Computed values

Calculations on Ga2Pt2Pd7 (space group Imm2, orthorhombic) with r2SCAN yield an Im ε_inter at ħω = 0.5 eV of 100, an Im ε_inter at ħω = 0.75 eV of 76, an Im ε_inter at ħω = 1 eV of 57, an Im ε_inter at ħω = 1.25 eV of 41, an Im ε_inter at ħω = 1.5 eV of 33 and an Im ε_inter at ħω = 2 eV of 22. With r2SCAN, we obtain for Mo5Cr3 (space group Cmmm) an Im ε_inter at ħω = 0.5 eV of 43, an Im ε_inter at ħω = 0.75 eV of 37, an Im ε_inter at ħω = 1 eV of 32, an Im ε_inter at ħω = 1.25 eV of 43, an Im ε_inter at ħω = 1.5 eV of 49 and an Im ε_inter at ħω = 2 eV of 33. With r2SCAN, we obtain for Ag4MgCa (space group C2/m, monoclinic) an Im ε_inter at ħω = 3 eV of 4.1 and an Im ε_inter at ħω = 5 eV of 3.8. With r2SCAN, we obtain for In3ZnPd4 (space group P4/mmm, tetragonal) an Im ε_inter at ħω = 0.5 eV of 79, an Im ε_inter at ħω = 0.75 eV of 21, an Im ε_inter at ħω = 1 eV of 8.3, an Im ε_inter at ħω = 1.25 eV of 4.3, an Im ε_inter at ħω = 1.5 eV of 2.6 and an Im ε_inter at ħω = 2 eV of 3.6. With r2SCAN, we obtain for Mg4In15Sn (space group P4/mmm) an Im ε_inter at ħω = 3 eV of 4.4 and an Im ε_inter at ħω = 5 eV of 0.92. With r2SCAN, we obtain for Ti3Pt (space group Pm-3n) an Im ε_inter at ħω = 0.5 eV of 65, an Im ε_inter at ħω = 0.75 eV of 60, an Im ε_inter at ħω = 1 eV of 46, an Im ε_inter at ħω = 1.25 eV of 50, an Im ε_inter at ħω = 1.5 eV of 43 and an Im ε_inter at ħω = 2 eV of 25. With r2SCAN, we obtain for Ag2NiLa (space group Cmcm, orthorhombic) an Im ε_inter at ħω = 0.5 eV of 64, an Im ε_inter at ħω = 0.75 eV of 42, an Im ε_inter at ħω = 1 eV of 34, an Im ε_inter at ħω = 1.25 eV of 25, an Im ε_inter at ħω = 1.5 eV of 18 and an Im ε_inter at ħω = 2 eV of 18. With r2SCAN, we obtain for InAu6O8Cl (space group Fm-3m, cubic) an Im ε_inter at ħω = 0.5 eV of 21, an Im ε_inter at ħω = 0.75 eV of 7.3, an Im ε_inter at ħω = 1 eV of 2.5, an Im ε_inter at ħω = 1.25 eV of 1.5, an Im ε_inter at ħω = 1.5 eV of 1.5 and an Im ε_inter at ħω = 2 eV of 1.5. With r2SCAN, we obtain for Pt2YGe (space group Cmcm, orthorhombic) an Im ε_inter at ħω = 0.5 eV of 19, an Im ε_inter at ħω = 0.75 eV of 17, an Im ε_inter at ħω = 1 eV of 18, an Im ε_inter at ħω = 1.25 eV of 23, an Im ε_inter at ħω = 1.5 eV of 21 and an Im ε_inter at ħω = 2 eV of 18. Calculations on Zn3Cu2Ir2 (space group P-1, triclinic) with r2SCAN yield an Im ε_inter at ħω = 3 eV of 14 and an Im ε_inter at ħω = 5 eV of 8.0. With r2SCAN, we obtain for Ga3Pt12Nb (space group P4/mmm, tetragonal) an Im ε_inter at ħω = 3 eV of 22 and an Im ε_inter at ħω = 5 eV of 7.3. With r2SCAN, we obtain for Al7AgLa2 (space group P-4m2, tetragonal) an Im ε_inter at ħω = 0.5 eV of 77, an Im ε_inter at ħω = 0.75 eV of 56, an Im ε_inter at ħω = 1 eV of 42, an Im ε_inter at ħω = 1.25 eV of 39, an Im ε_inter at ħω = 1.5 eV of 35 and an Im ε_inter at ħω = 2 eV of 29. Calculations on Mo4Nb (space group C2/m, monoclinic) with r2SCAN yield an Im ε_inter at ħω = 0.5 eV of 33, an Im ε_inter at ħω = 0.75 eV of 24, an Im ε_inter at ħω = 1 eV of 32, an Im ε_inter at ħω = 1.25 eV of 35, an Im ε_inter at ħω = 1.5 eV of 34 and an Im ε_inter at ħω = 2 eV of 28. Calculations on V2B3 (space group Cmcm) with r2SCAN yield an Im ε_inter at ħω = 0.5 eV of 72, an Im ε_inter at ħω = 0.75 eV of 40, an Im ε_inter at ħω = 1 eV of 31, an Im ε_inter at ħω = 1.25 eV of 27, an Im ε_inter at ħω = 1.5 eV of 22 and an Im ε_inter at ħω = 2 eV of 21. With r2SCAN, we obtain for GaCuPdSc (space group F-43m, cubic) an Im ε_inter at ħω = 3 eV of 7.6 and an Im ε_inter at ħω = 5 eV of 9.3. Calculations on platinum ditelluride (PtTe2) (space group P63mc, hexagonal) with r2SCAN+rVV10 yield an Im ε_inter at ħω = 0.5 eV of 10, an Im ε_inter at ħω = 0.75 eV of 22, an Im ε_inter at ħω = 1 eV of 28, an Im ε_inter at ħω = 1.25 eV of 25, an Im ε_inter at ħω = 1.5 eV of 32 and an Im ε_inter at ħω = 2 eV of 23.